formula; symmetry; case; observed; functional; result
Al4 Be1 Mg1 N8 Si2; Pm, No. 6; -; -; r²SCAN; volume 9.9 Å³ per atom
Ac1 Cu3 O4; Pm-3n, No. 223; -; -; r²SCAN; net moment 0.00 μB per atom
cobalt monoboride (CoB); Pnma, No. 62; -; density = 7.25 g/cm³ (orthorhombic); r²SCAN; "density 7.67 g/cm³; energy above competing phases -128 meV/atom; cohesive energy 5.75 eV/atom; states at Fermi level 0.11 per eV per atom"
(10-2) B1 Hf3 N1 surface; P21/m, No. 11; -; -; r²SCAN; work function 3.60 eV
gadolinium oxyhydride (GdHO); Pnma, No. 62; neutral Gd-site vacancy; -; r²SCAN; change of the net moment by a vacancy 6 μB
MgCuGaSn3As6; P21; -; -; r²SCAN; bulk modulus 57 GPa
TlY2CuO4; P-3m1; -; -; HSEsol; calculated band gap 1.78 eV
barium monoxide (BaO); P63/mmc, No. 194; (11-20) facet; -; r2SCAN+rVV10; surface energy 0.55 J/m²
Zn3Se2S; Cmc21; -; -; r2SCAN+rVV10; energy of formation -0.87 eV per atom
F6 In1 Li1 Mg1; P321, No. 150; -; -; r²SCAN; "shear modulus 37 GPa; Young's modulus 94 GPa"
Nb2 O10 Sr5; P21, No. 4; -; -; HSE; calculated least direct gap 4.39 eV
Sc3W2Si4; P41212; -; -; r²SCAN; mean energy of a set of vacancies 2.05 eV